Q: What does HSE06-D3(BJ)//r²SCAN+rVV10 give for the etch step (*N)3Si(OH) + H2O(g) + H2O(g) → (*N)2Si(OH)2 + *NH + H2O(g) (H2O breaking the Si-N back bond, with a second H2O as the proton's relay) on amorphous Si3N4 slab bearing 4.3 NH2 and 4.3 NH per square nanometer of surface (1.16 nm² slab cell, reaction at the Si with starting bonds of 1.65 Å to O and 1.74, 1.75 and 1.77 Å to N, of which the 1.75 Å one is cleaved) (remark: r2SCAN+rVV10 missed its lab check on barriers; a lower path may exist; its edge-sharing tetrahedra may be unusually reactive; one patch of a glass that a learned potential made; one site of one small amorphous model; the surface is metastable, as it has a lower form)?
A: The activation barrier (from the adsorbed state) is 3.00 eV, the transition-state energy (relative to the separated reactants) is 1.79 eV and the reverse barrier (from the adsorbed products) is 2.84 eV.

Task: estimate the HSE06-D3(BJ)//r²SCAN+rVV10 result for the reaction O-SiCl3* + H2O2 → O-SiCl2(OOH)* + HCl (co-reactant's ligand exchange; following O-H* + SiCl4 → O-SiCl3* + HCl; the grafted Si is bonded to one O of the surface) on hydroxylated α-cristobalite SiO2(101) (single silanols, 4.9 OH/nm²) (1.63 nm² surface cell) (remark: r2SCAN+rVV10 missed its lab check on barriers).
Answer: activation barrier (from the adsorbed state) 0.95 eV, transition-state energy (relative to the separated reactants) 0.34 eV and reverse barrier (from the adsorbed products) 0.79 eV